compound & space group & theory & net moment [μB/atom] \\
\hline
Ag$_2$CuAsS$_4$ & I$\bar{4}$ & DFT (r2SCAN) & 0.00 \\
MgIn$_2$GeN$_4$ & Pc & DFT (r2SCAN) & 0.00 \\